DFT results

Hf6C [P-31m], Ge substituting for C, 1 in 4 by GGA-PBEsol -> density of states N(E) averaged over approximately EF ± 0.4 eV 0.859 states/eV per atom
IrIn3 [#63], Hg substituting for In (3-fold site), site fraction 1/18 by HSE -> density of states N(E) averaged over approximately EF ± 0.4 eV 0.314 states/eV per atom